First-principles data

Calculations on LiSn4Se8 (space group F-43m) with r2SCAN+rVV10, quasi-harmonic to first order yield a r2SCAN average linear TEC in the range 300–1000 K of 13.7 ×10⁻⁶ K⁻¹, a r2SCAN thermal pressure coefficient at room temperature of 1.64 MPa/K, an average Grüneisen parameter at room temperature (r2SCAN) of 1.07 and a r²SCAN orientation-averaged coefficient of linear thermal expansion at room temperature of 12.9 ×10⁻⁶ K⁻¹.
Calculations on GaVF6 (space group R-3) with r2SCAN+rVV10, quasi-harmonic to first order yield a r2SCAN average linear TEC in the range 300–1000 K of 19.5 ×10⁻⁶ K⁻¹, a r2SCAN thermal pressure coefficient at room temperature of 1.86 MPa/K, a r2SCAN mean Grüneisen constant at room temperature including London dispersion of 0.648 and a r²SCAN orientation-averaged coefficient of linear thermal expansion at room temperature of 17.3 ×10⁻⁶ K⁻¹.